First-principles data

AlSnPO<sub>6</sub> (P312) by HSEsol => net magnetic moment 0.00 μB/atom
Zn<sub>2</sub>AsI (Pna2<sub>1</sub>) by DFT-r2SCAN => net magnetic moment 0.00 μB/atom
SO2Cl2 (Fdd2) by HSE06+D3 => net magnetic moment 0.00 μB/atom
NaSrCaGeN3 (C2/c) by DFT-r2SCAN => net magnetic moment 0.00 μB/atom
V<sub>2</sub>Fe<sub>4</sub>GeSi (R-3m) by DFT-r2SCAN => net magnetic moment 0.00 μB/atom
Na<sub>2</sub>CaNb<sub>4</sub>O<sub>8</sub> (Cmce) by DFT-HSE06 => net magnetic moment 0.00 μB/atom
MoTc6C (R-3) by DFT-r2SCAN => net magnetic moment 0.00 μB/atom
Mo<sub>2</sub>Te<sub>3</sub>Se (P6<sub>3</sub>/mmc) by r2SCAN+rVV10 => net magnetic moment 0.00 μB/atom
YNbN<sub>2</sub> (P6<sub>3</sub>/mmc) by DFT-r2SCAN => net magnetic moment 0.00 μB/atom
La<sub>4</sub>NiOs<sub>6</sub>Pt (R-3m) by DFT-r2SCAN => net magnetic moment 0.00 μB/atom
Cs<sub>4</sub>Mg<sub>3</sub>Hg<sub>3</sub>Te<sub>8</sub> (C2) by r2SCAN+rVV10 => net magnetic moment 0.00 μB/atom
Ra<sub>2</sub>SrMoO<sub>6</sub> (R-3) by r2SCAN+U => net magnetic moment 0.00 μB/atom
Ti<sub>8</sub>Si (I4/mmm) by DFT-r2SCAN => net magnetic moment 0.00 μB/atom
Sc<sub>2</sub>ZnC<sub>2</sub> (I4/mmm) by DFT-HSE06 => net magnetic moment 0.00 μB/atom
C14 Laves phase TbRe<sub>2</sub> by DFT-r2SCAN (remark: 4f moments left out) => net magnetic moment 0.00 μB/atom
Mo<sub>4</sub>OsSi<sub>3</sub> (I4/mcm) by DFT-r2SCAN => net magnetic moment 0.00 μB/atom
Li2TiO2 (P3m1) by DFT-r2SCAN (remark: the magnetic order is undecided) => net magnetic moment 0.00 μB/atom
TlAsS<sub>2</sub> (P-1) by DFT-r2SCAN => net magnetic moment 0.00 μB/atom
KNaGdScS<sub>4</sub> (P2<sub>1</sub>/c) by DFT-r2SCAN => net magnetic moment 0.00 μB/atom
ReO2 (Pbcn) by r2SCAN+rVV10 => net magnetic moment 0.00 μB/atom
Sn<sub>3</sub>Ge<sub>4</sub>Si (C2) by r2SCAN+rVV10 => net magnetic moment 0.00 μB/atom
Cs<sub>2</sub>Pb<sub>2</sub>O<sub>3</sub> (R-3m) by DFT-HSE06 => net magnetic moment 0.00 μB/atom
CaLa2Ta2N6 (I4/mmm) by DFT-r2SCAN => net magnetic moment 0.00 μB/atom
Ti<sub>4</sub>VC<sub>4</sub>N (I4/m) by DFT-r2SCAN => net magnetic moment 0.00 μB/atom
Sr<sub>2</sub>La<sub>2</sub>Ge<sub>2</sub>O<sub>9</sub> (P2<sub>1</sub>/c) by DFT-r2SCAN => net magnetic moment 0.00 μB/atom
K2SrCr2O8 (R-3m) by r2SCAN+rVV10 => net magnetic moment 0.00 μB/atom
Mn<sub>3</sub>ClF<sub>5</sub> (Cm) by r2SCANh => net magnetic moment 0.56 μB/atom
Ca2MgZn4ON4 (P21/m) by DFT-r2SCAN => net magnetic moment 0.00 μB/atom
Y<sub>4</sub>TaN<sub>5</sub> (C2/m) by DFT-r2SCAN => net magnetic moment 0.00 μB/atom
NaMgTl (P4/nmm) by DFT-r2SCAN => net magnetic moment 0.00 μB/atom
Li<sub>2</sub>LuYFe<sub>2</sub>H<sub>12</sub> (I-42d) by DFT-PBEsol => net magnetic moment 0.00 μB/atom
MgInAlS<sub>4</sub> (R3m) by DFT-r2SCAN => net magnetic moment 0.00 μB/atom